With HSE, we obtain for interstitial nitrogen neighboring gallium-site boron (N_{i}–B_{Ga}) in hexagonal GaN (charge +1, spin 1, about Cs symmetry, nucleus: Ga with 4 N at 1.89 to 2.12 Å, 2.12 Å from the atom with the most spin) (remark: the isotropic part lacks core polarization) a ⁶⁹Ga principal hyperfine coupling constant (smallest in magnitude) of -0.89 MHz, an intermediate-magnitude principal value of the ⁶⁹Ga hyperfine tensor of -1.31 MHz and a largest-magnitude principal value of the ⁶⁹Ga hyperfine tensor of 9.09 MHz.